Calculated properties

formula, case, method, remark, "isotropic As-75 hyperfine coupling constant of the atom with the largest spin density, charge state -1 [MHz]"
"As dangling bond (backed by one Al, one Ga and one In) with added F near the interface of Al2O3 on As-terminated In0.5Ga0.5As(001)", "within In₀.₅Ga₀.₅As at 0.8 Å from interface 2, formed by Al₂O₃ and the lower In₀.₅Ga₀.₅As(001) surface terminated by arsenic", HSE06, one site in one model; the passivant doesn't stay bonded at the defect; the defect moves or rebonds away from this site; this method missed its lab check, 96.6